Simulation summary

| formula | space group | system | theory | remark | electron affinity [eV] | experimental value |
|---|---|---|---|---|---|---|
| theta-aluminum oxide(001) surface | C2/m, No. 12 | 10.9 Å thick film | PBE+D3 | - | 4.01 | Al2O3 (phase not stated): electron affinity 1.92 eV |
| ScN | - | (001) film, about 14 Å thick, with In for the outermost Sc | DFT (r2SCAN) | - | 3.46 | - |
| Si3C2Ge | Imm2 | (100) surface, 9.6 Å film | DFT (PBEsol) | - | 4.77 | - |
| t-zirconium dioxide(100) surface | - | 9.1 Å thick film | DFT (PBE) | - | 2.19 | ZrO2 (phase not stated): electron affinity 2.4 eV |
| CuPt-ordered Ga₂PAs(11-20) surface | R3m, No. 160 | 3.9 Å thick film | DFT (PBE) | - | 3.68 | - |
| CdZnSe2 | R3m | (11-20) surface, 6.3 Å film | revPBE+D3(BJ) | - | 3.76 | - |
| W2S3Se | Pmn21 | sheet, 2 layers | HSE03 | doubtful | 3.43 | - |
| 1T-PtSSe | - | two-dimensional crystal, 2 layers thick | DFT (LDA) | doubtful | 4.30 | - |